crystal  space group  system  theory  remark  result  measured
wolframite-type MgWO4  P2/c  -  DFT (PBEsol)  -  calculated Eg (direct) 3.414 eV  band gap = 4.06 eV (wolframite, direct, optical absorption)
lithium magnesium iridium oxide (Li2MgIrO4)  P2/m, monoclinic  neutral vacant Li site (Va_Li) (site 2 of 2), 32-atom supercell  r2SCAN meta-GGA  -  average outward movement of the atoms coordinating the defect site 0.057 Å; max. displacement of host atoms 0.112 Å  -
calcium platinum nickel nitride (Ca2PtNiN)  P4/mmm, tetragonal  Sn atom occupying a Pt lattice site (Sn_Pt), 1 out of 6  SG4  -  energy of substitution 0.43 eV  -
Ge8Se3STe4  -  2D sheet  HSE12  doubtful: it includes the strain energy of another functional's geometry  mixing energy relative to isostructural Ge2SeTe and Ge2STe sheets -0.036 meV atom⁻¹  -
D024 TiPt3  P63/mmc  Sb substituting for Pt (site 1 of 2), 1 in 24  r2SCAN+SOC  -  D(E) averaged from about 0.4 eV below to about 0.4 eV above EF 0.588 states/eV per atom  -
barium copper silicide (BaCuSi)  P4/nmm, tetragonal  -  r2SCAN meta-GGA  -  average volume per atom 28.7 Å^3/atom  -
CaV2O5  Pmmn  -  PBEsol+DMFT  not the ground state  maximum PM-phase persistent d-shell moment 1.001 Bohr magnetons; maximum equal-time d-shell moment 1.581 Bohr magnetons  -
MoRh4 intermetallic  C2/m, monoclinic  -  r2SCAN meta-GGA  -  D(E) averaged from about 0.4 eV below to about 0.4 eV above EF 1.090 states/eV per atom  -